Calculated properties

A freestanding sheet of GeSb₂S₄ was studied in MS2, where its theoretical minimum vertical band gap equals 0.444 eV.
Within PBE+D3(BJ), a freestanding sheet of WSSe (bilayer, 0° twist, Se atop W) is found to have a theoretical minimum vertical band gap of 1.099 eV.
Within r2SCAN meta-GGA, a sheet of InSe is found to have a theoretical minimum vertical band gap of 2.109 eV.
Within HSEsol, a freestanding sheet of ZrS₂ (bilayer, parallel stacking, S above subsurface S) is found to have a theoretical minimum vertical band gap of 2.490 eV.
A freestanding sheet of InS (two monolayers in the same orientation, sulfur above sulfur) was studied in HSE06 hybrid DFT, where its theoretical minimum vertical band gap equals 2.452 eV.
Within PBE0@PBE, a freestanding sheet of Bi₂Se₂Te (bilayer, 0° twist, Se atop Te) is found to have a theoretical minimum vertical band gap of 1.710 eV.
Within HSE03, a freestanding sheet of GeSSe (bilayer, 0° twist, Se atop Ge) (remark: doubtful: the gap is so narrow that the bands may be crossed or inverted) is found to have a theoretical minimum vertical band gap of 0.814 eV.
Within HSE06@PBE, a freestanding sheet of MoTe₂ (bilayer, 180° twist, Te above a hollow site) is found to have a theoretical minimum vertical band gap of 1.590 eV.
Within HSE06 hybrid DFT, a sheet of Sb2Se2Te (two layers, parallel, Se over Te) is found to have a theoretical minimum vertical band gap of 0.758 eV.
A sheet of InGaS2 (two layers, turned 180°, S over Ga) was studied in HSE06 hybrid DFT, where its theoretical minimum vertical band gap equals 2.451 eV.
A sheet of BiSbSTe2 (two layers, parallel, Te over Te) was studied in HSE06@PBE, where its theoretical minimum vertical band gap equals 1.189 eV.
Within HSE03, a freestanding sheet of BiSbSeTe₂ (bilayer, 180° twist, Te on top of Se) is found to have a theoretical minimum vertical band gap of 0.795 eV.
A sheet of Bi2SeTe2 (two layers, turned 180°, Te over Te) was studied in r2SCAN meta-GGA, where its theoretical minimum vertical band gap equals 1.123 eV.
Within PBE+D3(BJ), a freestanding sheet of GaInSe₂ (bilayer, 180° twist, Se on top of In) is found to have a theoretical minimum vertical band gap of 1.120 eV.
A sheet of Bi2Te2S (two layers, turned 180°, Te over Te) was studied in RPBE+D3, where its theoretical minimum vertical band gap equals 1.098 eV.
A freestanding sheet of GaInSSe (bilayer, 180° twist, S on top of Ga) was studied in HSE06@PBE, where its theoretical minimum vertical band gap equals 2.014 eV.
Within HSEsol, a freestanding sheet of BiSbTe₃ is found to have a theoretical minimum vertical band gap of 1.349 eV.
A freestanding sheet of GaSe was studied in HSE06@PBE, where its theoretical minimum vertical band gap equals 2.956 eV.
A freestanding sheet of CdF₂ was studied in HSE06 hybrid DFT, where its theoretical minimum vertical band gap equals 5.895 eV.
A freestanding sheet of BiSbSe₂Te (bilayer, 180° twist, Se on top of Sb) was studied in PBE+D3(BJ), where its theoretical minimum vertical band gap equals 0.634 eV.
Within PBE0@PBE, a sheet of InGaSeTe (two layers, parallel, Se over Te) is found to have a theoretical minimum vertical band gap of 1.418 eV.
A sheet of GaS (two layers, turned 180°, S over a hollow) was studied in HSE06@PBE, where its theoretical minimum vertical band gap equals 3.189 eV.
A sheet of Si3H (two layers, turned 180°, H over H) was studied in rev-vdW-DF2, where its theoretical minimum vertical band gap equals 1.435 eV.
A freestanding sheet of MoSe₂ (two monolayers in the same orientation, selenium above selenium) was studied in rev-vdW-DF2, where its theoretical minimum vertical band gap equals 1.489 eV.
Within PBE+D2, a freestanding sheet of BN (bilayer, 180° twist, N above a hollow site) is found to have a theoretical minimum vertical band gap of 3.972 eV.
Within LDA (VWN), a freestanding sheet of HgPbTe₂ is found to have a theoretical minimum vertical band gap of 0.433 eV.
A freestanding sheet of Ga₂TeSe (bilayer, 0° twist, Te atop Ga) was studied in HSE06 hybrid DFT, where its theoretical minimum vertical band gap equals 1.700 eV.
Within HSE06@PBE, a freestanding sheet of SnSb₂Te₄ (bilayer, 180° twist, Te on top of Te) is found to have a theoretical minimum vertical band gap of 0.895 eV.
A freestanding sheet of BiSbS₃ (bilayer, 180° twist, S on top of S) was studied in revPBE+D3(BJ), where its theoretical minimum vertical band gap equals 0.980 eV.
A freestanding sheet of WS₂ (bilayer, 180° twist, S on top of S) was studied in DFT-LDA, where its theoretical minimum vertical band gap equals 1.915 eV.
Within DFT-LDA, a sheet of HfSe2 is found to have a theoretical minimum vertical band gap of 1.115 eV.
A freestanding sheet of PtSe₂ (double layer, interlayer rotation 180°, Se over a subsurface Se site) was studied in DFT-LDA, where its theoretical minimum vertical band gap equals 1.025 eV.